First-principles data

Formula	Case	Method	Length of the forming H–O bond [Å]	Mayer bond order of the incipient H···O bond
transition state of the gas-phase protolysis Ti(CH3CH(CH3)O)4 + CH3OH → Ti(CH3CH(CH3)O)3(CH3O) + CH3CH(CH3)OH	singlet reaction channel	ωB97X-D3(BJ)	1.19	0.47